Calculated properties

perovskite CsCaH3 (Pm-3m) by DFT (LDA) -> atomic volume 18 Å^3/atom
La3 Ru1 Te1 (C2/m, No. 12), (010)-oriented surface, 6.5 Å film by DFT-HSE06 -> mean density of states in a window of roughly ±0.2 eV centred on E_F 0.737 states/eV per atom
Pt1 Sb1 Se1 (P213, No. 198) by DFT-r2SCAN -> mean density of states in a window of roughly ±0.4 eV centred on E_F 0.398 states/eV per atom
N1 Ta1 Ti1 (P3m1, No. 156), substitutional Zr impurity at the Ti site (ZrTi), 25% Zr by DFT-r2SCAN -> a-axis length 3.062 Å, c 4.906 Å, average bond length at the dopant site (3 nearest neighbors) 2.208 Å, relative variation of the volume per atom 3.847 %
Ag9 Cu1 (P4/m, No. 83), (101)-oriented surface, 10.1 Å film by BEEF-vdW (remark: doubtful: the cell, or its vacuum, may be too small for this result) -> work function φ 4.3 eV
Al4 Au1 Pd1 Y2 (Amm2, No. 38), (010)-oriented surface, 10.9 Å film by DFT-HSE06 -> mean density of states in a window of roughly ±0.2 eV centred on E_F 0.273 states/eV per atom
Ga1 Rh9 W2 (P4/mmm, No. 123), substitutional Zr impurity at the W site (ZrW), 1 in 8 by DFT-PBEsol -> ΔE_sub -1.5 eV
Nb1 Si6 W2 (I4/mmm, No. 139) by DFT-PBEsol -> formation enthalpy -0.5 eV/atom
Sn4Ge6S2TeSe7 (Pm) by MACE-MPA-0 (machine-learned potential) (remark: doubtful: it relaxed to a cell whose proportions differ from the given one's by over 8%) -> E_mix (ref. Sn2Ge3SSe4 and Sn2Ge3STe4, both R3m) -7.223 meV/atom
Mo1 O6 Sc3 (R-3, No. 148), substitutional La impurity at the Sc site (LaSc), 1 in 12 by DFT-HSE06 -> theoretical largest eigenvalue gap in the neighborhood of the Fermi level 2.678 eV, theoretical electronic gap between occupied and empty levels 2.678 eV, total magnetic moment per cell 12 μB, maximum local spin moment 1.912 μB
S1 Se7 Sn2 Ti2 (P1, No. 1), neutral Se vacancy defect (VSe) (site 4 of 5), 36-atom cell, from the pure elements by PET-OMat-S (machine-learned potential) (remark: doubtful: it includes the strain energy of another functional's geometry) -> formation enthalpy 0.5 eV
Au6 Cs1 Fr1 Se4 (C2/m, No. 12) by SCAN (remark: doubtful: it includes the strain energy of another functional's geometry) -> E_mix (ref. FrAu3Se2 and CsAu3Se2, both P-3m1) 0.185 meV/atom
Hf2 Pt1 Se4 Te2, neutral Te vacancy defect (VTe) (next to 3 Hf) in a sheet, 27-atom cell by WC (remark: doubtful) -> ionization potential (IP) 5.3 eV
Ca1 Ir1 Ni1 (C2/m, No. 12), neutral Ni-on-Ir antisite defect (NiIr), 36-atom cell, from the pure elements by mBEEF (remark: doubtful: it includes the strain energy of another functional's geometry) -> formation enthalpy 0.6 eV
Ca4 N1 Sb2 (I4/mmm, No. 139), (100)-oriented surface, 9.5 Å film by DFT-PBEsol -> work function φ 4.0 eV
Mg1 Ni2 Zr1 (Amm2, No. 38), (010)-oriented surface, 5.0 Å film by SevenNet-0 (machine-learned potential) -> surface energy σ 1.6 J m⁻²